First-principles data

HSE06-D3(BJ)//r²SCAN+rVV10 gives the reaction La* + 3 Cl* + 2 CH3COOH(g) → La vacancy + LaCl(CH3COO)2(g) + 2 HCl(g) at a top La atom (originally bonded to 8 Cl) on LaCl3 surface with (10-10) orientation (1.96 nm² cell) (remark: r2SCAN+rVV10 missed its lab check on which materials etch) an overall energy of reaction per atom etched of 4.73 eV.

r²SCAN-D4//ωB97X-D3(BJ) gives gaseous Re(OOH)Cl4 (remark: the singlet is spin-contaminated, so the true gap may be twice this; strong spin-orbit coupling is left out) a singlet–triplet gap (E_S − E_T) of 32.5 kJ/mol.